Computed values

Calculations on Sr2Au2Al (Fdd2) with r2SCAN+D4+SOC (remark: doubtful: it includes the strain energy of another functional's geometry) yield an E<sub>f</sub> of -0.68 eV atom⁻¹.
Calculations on titanium at a substitutional site in alpha-Co (#194) (2.78% Ti-doped) with PBEsol (remark: doubtful) yield a lattice parameter a of 2.464 angstrom, a c-axis length of 3.982 angstrom, a mean distance between the dopant and its 12 nearest neighbours of 2.497 angstrom and a ΔV<sub>atom</sub>/V<sub>atom</sub> of 0.956 %.
With HSEsol, we obtain for a neutral Sb vacancy in AgSbSe3 (C2/m) (30-atom cell) a D(E) averaged from about 0.4 eV below to about 0.4 eV above E<sub>F</sub> of 0.325 states/eV per atom.
With r2SCAN+SOC, we obtain for a neutral fluorine self-interstitial in Sr<sub>2</sub>Zr<sub>2</sub>Sb<sub>2</sub>OF<sub>2</sub> (#139) (36 atoms/cell) a D(E) averaged from about 0.4 eV below to about 0.4 eV above E<sub>F</sub> of 0.264 states/eV per atom.
With PBEsol, we obtain for the (001) facet of wolframite-type GaTaO<sub>4</sub> (#13) (7.4 Å thick layer) an E<sub>surf</sub> of 1.54 J m-2.
With r2SCAN, we obtain for the (0001) surface of BaSn3 (P63/mmc) (8.1 Å film) a work function of 3.63 eV.
With MGGAC, we obtain for MgAgCu<sub>2</sub> (#119) a D(E) averaged from about 0.2 eV below to about 0.2 eV above E<sub>F</sub> of 0.288 states/eV per atom and a Fermi velocity averaged over the Fermi surface of 11.91 10⁵ m/s.
Calculations on nickel replacing copper (4-fold site) in SrCu<sub>7</sub>O<sub>12</sub> (#204) (1/14 substitution) with r2SCAN+rVV10 yield a D(E) averaged from about 0.4 eV below to about 0.4 eV above E<sub>F</sub> of 0.427 states/eV per atom, a spin polarisation in the vicinity of the Fermi level of -2.71 %, a total spin magnetic moment of the cell of 1.005 Bohr magnetons and a largest local magnetic moment (spin contribution) of 0.910 Bohr magnetons.
With HSE06, we obtain for the (100) facet of Sr<sub>4</sub>BiTe<sub>2</sub>Br (#139) (6.6 Å thick layer) an E<sub>surf</sub> of 0.29 J m-2.
With r2SCAN, we obtain for Rh<sub>8</sub>Pd (#139) a D(E) averaged from about 0.2 eV below to about 0.2 eV above E<sub>F</sub> of 1.421 states/eV per atom.
With HSE06, we obtain for a neutral oxygen self-interstitial in Ti<sub>3</sub>VO<sub>8</sub> (#71) (pure-element reservoirs, 36-atom supercell) (remark: doubtful: it includes the strain energy of another functional's geometry) a defect formation enthalpy ΔH<sub>f</sub> of 3.09 eV.
With HISS+SOC, we obtain for a (100) slab of CoGe<sub>2</sub> (thickness ≈ 7 Å) a D(E) averaged from about 0.2 eV below to about 0.2 eV above E<sub>F</sub> of 0.358 states/eV per atom.